DFT results

amorphous oxide of Ga and Zn in the atomic ratio 1:2, Zn atom (neighbours O at 1.97 and 1.97 Å; H at 1.62 Å; nearest metal Ga at 2.74 Å; 1.22 Å from the defect) at an O vacancy holding one H (charge 0; as H on metal; the missing O was bonded to 1 Ga and 2 Zn; nearest metals Zn at 1.2 Å, Ga at 1.7 Å, Zn at 2.5 Å, Zn at 3.3 Å and Ga at 3.4 Å) by DFT (r2SCAN) (remark: not checked against measurements; a learned potential made the glass; it may ionize in a larger cell; the isotropic part lacks core polarization; this form is never the stable one in HSE06) => ⁶⁷Zn isotropic hyperfine parameter A<sub>iso</sub> 47.9 MHz, smallest-magnitude principal value of the ⁶⁷Zn hyperfine tensor 35.7 MHz, principal ⁶⁷Zn hyperfine coupling constant of intermediate magnitude 40.5 MHz, largest-magnitude ⁶⁷Zn A-tensor principal component 67.6 MHz
amorphous Ga-Zn oxide (Ga:Zn = 1:5), Zn atom (neighbours O at 1.97, 1.99 and 2.03 Å; nearest metal Zn at 2.54 Å; 4.5 Å from the defect) with the most spin in its sphere at an O vacancy holding one H (charge 0; as H on metal; the missing O was bonded to 2 Ga and 1 Zn; nearest metals Ga at 1.9 Å, Ga at 2.1 Å, Zn at 2.5 Å, Zn at 2.8 Å and Zn at 2.8 Å) by HSE06 on r²SCAN geometries (remark: not checked against measurements; a learned potential made the glass; it may ionize in a larger cell; the isotropic part lacks core polarization; this form is never the stable one in HSE06) => ⁶⁷Zn isotropic hyperfine parameter A<sub>iso</sub> 422 MHz, smallest-magnitude principal value of the ⁶⁷Zn hyperfine tensor 409 MHz, principal ⁶⁷Zn hyperfine coupling constant of intermediate magnitude 414 MHz, largest-magnitude ⁶⁷Zn A-tensor principal component 443 MHz
a-InGaZnO<sub>4</sub> (low density, 4.75 g/cc), Zn atom (neighbours O at 1.89, 1.90, 2.03 and 2.04 Å; nearest metal In at 2.87 Å; 7.02 Å from the defect) at an O vacancy holding one H (charge 0; as H on metal; the missing O was bonded to 1 In, 1 Ga and 1 Zn; nearest metals In at 2.1 Å, Zn at 2.1 Å, Ga at 3.0 Å, Ga at 3.5 Å and Zn at 3.7 Å) by LAK on r²SCAN geometries (remark: not checked against measurements; a learned potential made the glass; the isotropic part lacks core polarization; this form is never the stable one in HSE06) => ⁶⁷Zn isotropic hyperfine parameter A<sub>iso</sub> 3.1 MHz, smallest-magnitude principal value of the ⁶⁷Zn hyperfine tensor 1.7 MHz, principal ⁶⁷Zn hyperfine coupling constant of intermediate magnitude 2.6 MHz, largest-magnitude ⁶⁷Zn A-tensor principal component 5.0 MHz
amorphous 3:1:2 indium-gallium-zinc oxide, Zn atom (neighbours O at 1.95, 1.96 and 1.96 Å; nearest metal Ga at 2.89 Å; 1.72 Å from the defect) at an O vacancy with one H 3.6 Å away (charge 0; as H on metal; the missing O was bonded to 3 In and 1 Ga; the metals nearest to the vacant site are Zn at 1.7 Å, Ga at 1.8 Å, In at 2.5 Å, Zn at 2.9 Å and Zn at 3.5 Å) by DFT (r2SCAN) (remark: not checked against measurements; a learned potential made the glass; the isotropic part lacks core polarization; this form is never the stable one in HSE06) => ⁶⁷Zn isotropic hyperfine parameter A<sub>iso</sub> 159 MHz, smallest-magnitude principal value of the ⁶⁷Zn hyperfine tensor 151 MHz, principal ⁶⁷Zn hyperfine coupling constant of intermediate magnitude 151 MHz, largest-magnitude ⁶⁷Zn A-tensor principal component 176 MHz